DFT results

bare cubic TaN(100), distorted, reaction EtOH → OEt* + H* (by O-H scission, with the H going to the surface's N; EtOH = ethanol), 1.54 nm² cell by optB88-vdW//r²SCAN+rVV10 (remark: r2SCAN+rVV10 missed its lab check on barriers; a structure isn't fully relaxed; its electronic state is in doubt; the ideal slab's distortion is peculiar to this cell) -> activation barrier (from the adsorbed state) 0.30 eV, transition-state energy (relative to the separated reactants) -0.88 eV
bare TiN(100), reaction [C4H9S]* + Mo(MeCp)(CO)2(NO) → [C4H9S]Mo(MeCp)(CO)(NO)* + CO (Mo(MeCp)(CO)2(NO) = dicarbonyl(methylcyclopentadienyl)(nitrosyl)molybdenum) at a full inhibitor layer of butanethiol (bound by BuSH → C4H9S* + ½ H2; 5.6 per nm²), 1.78 nm² cell by r²SCAN+rVV10 (remark: not checked against measurements; from a constrained structure, not a true saddle; the reference layer relaxed to a lower form) -> activation barrier (from the adsorbed state) 4.23 eV
clean Mo(110), reaction C2H5S* → C2H5* + S* at a full inhibitor layer of diethyl disulfide (bound by Et2S2 → 2 C2H5S*; 2.6 per nm²), surface cell area 1.54 nm² by rev-vdW-DF2//r²SCAN+rVV10 (remark: r2SCAN+rVV10 missed its lab check on layers' densities and losses) -> activation barrier 0.46 eV
clean Pt(111), reaction [C5H4N]* + MoCl5 → Cl* + [C5H4N]MoCl4* at a full inhibitor layer of pyridine (bound by pyridine → C5H4N* + ½ H2; 4.2 per nm²), surface cell area 1.67 nm² by r²SCAN+rVV10 (remark: not checked against measurements; from a constrained structure, not a true saddle; the adsorbed precursor is ionized, so this holds only at about one per cell) -> activation barrier (from the adsorbed state) 1.45 eV
clean p(2×2)-reconstructed Ge(100) surface with asymmetric dimers, reaction PH2(tBu) → PH(tBu)* + H* (PH2(tBu) = (tert-butyl)phosphine), surface cell area 1.28 nm² by r²SCAN+rVV10 (remark: this method missed its lab check on barriers; a lower path may exist) -> activation barrier (from the adsorbed state) 0.88 eV, transition-state energy (relative to the separated reactants) -0.66 eV
amorphous HfO2 slab with a coverage of 6.7 OH nm⁻², holding the Ru(dmbd)(CO)2 fragment left when Ru(dmbd)(CO)3 loses CO, reaction Ru(dmbd)(CO)2* + H2 → RuH(CO)2(dmbd·H)*, surface cell area 1.19 nm² by ωB97M-V//r²SCAN+rVV10 (remark: not checked against measurements; one patch of a glass that a learned potential made; the precursor's own reaction is doubtful) -> activation barrier (from the adsorbed state) 1.92 eV, transition-state energy (relative to the separated reactants) 1.79 eV, reaction energy (from the separated reactants to the adsorbed products) -0.62 eV
clean W(110), reaction C3H7O* → C3H7* + O* at a full inhibitor layer of isopropanol (bound by iPrOH → C3H7O* + ½ H2; 4.0 per nm²), surface cell area 1.48 nm² by r²SCAN+rVV10 (remark: this method missed its lab check on layers' densities and losses; a higher saddle may lie on the way; an unconfirmed saddle; its electronic state is in doubt) -> activation barrier 0.58 eV
bare NiAl(110), reaction MoOCl4 → MoCl4* + O*, 0.92 nm² cell by RPBE//r²SCAN+rVV10 (remark: r2SCAN+rVV10 missed its lab check on barriers; a higher saddle may lie on the way) -> activation barrier (from the adsorbed state) 0.49 eV, transition-state energy (relative to the separated reactants) -0.70 eV
GaN(0001) with 3/4 ML OH and 1/4 ML H2O on the top-layer Ga atoms, reaction MoF6 → MoF5* + F*, surface cell area 1.05 nm² by rev-vdW-DF2//r²SCAN+rVV10 (remark: r2SCAN+rVV10 missed its lab check on barriers; includes a surface proton's move; other bonds change too; the polar slab has an unscreened field; the saddle may be that of another motion; the slab has a lower form) -> activation barrier (from the adsorbed state) 1.20 eV
SiOCH, modeled as methylated amorphous SiO2 with 2.8 Si-CH3 and 1.4 OH per nm², reaction O-H* + Co(iPr-amd)2 → O-Co(iPr-amd)* + HiPr-amd (Co(iPr-amd)2 = bis(N,N'-diisopropylacetamidinato)cobalt), surface cell area 1.45 nm² by ωB97M-V//r²SCAN+rVV10 (remark: r2SCAN+rVV10 missed its lab check on barriers; one patch of a glass that a learned potential made; the slab may have a lower form) -> activation barrier (from the adsorbed state) 0.17 eV, transition-state energy (relative to the separated reactants) -1.01 eV
bare Cu(111), reaction C8H20NSi* + H2O → SiMe2(nBu)(NMe2) + OH* at a full inhibitor layer of butyl(dimethylamino)dimethylsilane (bound by SiMe2(nBu)(NMe2) → SiC8H20N* + ½ H2; 1.3 per nm²), 1.48 nm² cell by RPBE//r²SCAN+rVV10 (remark: r2SCAN+rVV10 missed its lab check on layers' densities and losses) -> activation barrier (from the adsorbed state) 1.24 eV, transition-state energy (relative to the separated reactants) 1.17 eV, reaction energy (from the separated reactants to the adsorbed products) -0.74 eV, reaction energy (from the separated reactants to the separated products) -1.60 eV, desorption energy of the gaseous product -0.86 eV
Si0.5Ge0.5(100) surface with each dimer's Si bearing OH and its Ge bearing H, on alternate sides of the dimer row, reaction O-H* + RuO4 → O-RuO3(OH)*, surface cell area 1.22 nm² by optB88-vdW//r²SCAN+rVV10 (remark: r2SCAN+rVV10 missed its lab check on barriers; a lower path may exist; a lower, reacted state exists; an electron probably moves on adsorption; one random arrangement of the alloy) -> activation barrier (from the adsorbed state) 0.47 eV
wz-CoO(0001) with 5.7 bridging OH nm⁻², as a model of the native oxide on cobalt, reaction Hf(NO3)4 → Hf(NO3)3* + NO3*, surface cell area 1.40 nm² by rev-vdW-DF2//r²SCAN+rVV10 (remark: r2SCAN+rVV10 missed its lab check on barriers; a lower path may exist; includes a rearrangement of the surface; the adsorbed molecule has a nearly broken bond; this method nearly closes the oxide's gap) -> activation barrier (from the adsorbed state) 0.81 eV
clean Co(0001), reaction [C2H3O2]* + CoCp2 → C5H5* + [C2H3O2]Co(C5H5)* (CoCp2 = bis(cyclopentadienyl)cobalt) at a full inhibitor layer of acetic acid (bound by AcOH → C2H3O2* + ½ H2; 6.8 per nm²), less one molecule per cell,, surface cell area 1.47 nm² by r²SCAN+rVV10 (remark: not checked against measurements; an unconfirmed saddle; its electronic state is in doubt) -> activation barrier (from the adsorbed state) 1.08 eV
Si(100)-(2×1), with one OH and one H on each dimer, and every OH on the same side of the row, reaction O-H* + Hf(MeCp)2Me(OMe) → O-Hf(MeCp)2Me* + MeOH (Hf(MeCp)2Me(OMe) = methoxo(methyl)bis(methylcyclopentadienyl)hafnium), 1.18 nm² cell by HSE06-D3(BJ)//r²SCAN+rVV10 (remark: r2SCAN+rVV10 missed its lab check on barriers) -> activation barrier (from the adsorbed state) 0.45 eV, transition-state energy (relative to the separated reactants) -0.66 eV
amorphous MoO3 with 4.1 OH per nm² (a model of molybdenum's native oxide), carrying the product of O-H* + Mo(NtBu)2(NMe2)2 → O-Mo(NtBu)2(NMe2)* + HNMe2, reaction Mo(NtBu)2(NMe2)* + H2 → MoH(NtBu)2* + HNMe2, surface cell area 1.46 nm² by optB88-vdW//r²SCAN+rVV10 (remark: not checked against measurements; from a constrained structure, not a true saddle; one patch of a glass that a learned potential made) -> activation barrier (from the adsorbed state) 1.12 eV, transition-state energy (relative to the separated reactants) 0.97 eV